DFT results

Calculations on MoCl adsorbed on the Mo (321) facet with rev-vdW-DF2 (remark: some starts fell apart, so it may be short-lived) yield a d_min(Mo_ads-Mo_surf) of 2.39 Å, a d(Cl_ads–Mo_surf), shortest of 2.54 Å and a d_Mo–Cl of the adsorbed species of 2.60 Å.